Calculated properties

PBEsol run on KNaTa2S6 [P4/mmm] finished: mean atomic volume = 22.0 Å3/atom
MACE-MPA-0 (machine-learned potential) run on Pb2BiTaO6 [Amm2, No. 38], (001) biaxial strain, ε = -1% finished: mean atomic volume = 17.6 Å3/atom
PBEsol run on Mg2TlAlI8 [Cmmm] finished: mean atomic volume = 36.7 Å3/atom
rev-vdW-DF2 run on WMo2S4Se2 [P3m1], +2.25% uniaxial strain along [1-100] finished: mean atomic volume = 18.9 Å3/atom